Simulation summary

clean, distorted cubic TaN(100) surface, surface Ta atom (bonded to 5 N, and to 2 C of the adsorbate; 0.6 Å below the adsorbate-free surface's top heavy atom) beside intact adsorbed MgCp2, coverage 0.65 per nm² by PBEsol ΔSCF on r²SCAN+rVV10 geometries (remark: its lab check passed, but had no case like this; the thin slab distorts; the surface is metastable, as it has a lower form; partly dissociated, with a bond stretched by over 18%; the slab is probably too thin, so it may be 0.4 eV off; its calibration, in a metal, may not carry over) -> core-level Ta 4f7/2 binding energy (from the Fermi level, calibrated to one measured line) 23.76 eV